First-principles data

According to HSE, a Co substitutional on Sn in cassiterite (tin dioxide) (charge 0, spin 1/2, about D2h symmetry, nucleus: Sn with 6 O at 2.06 to 2.07 Å, 5.74 Å from the atom with the most spin, mean of 8 alike) (remark: the isotropic part lacks core polarization) has an isotropic ¹¹⁹Sn hyperfine coupling a of -3.91 MHz and an axial ¹¹⁹Sn hyperfine coupling b (A∥ = a + 2b) of -0.11 MHz.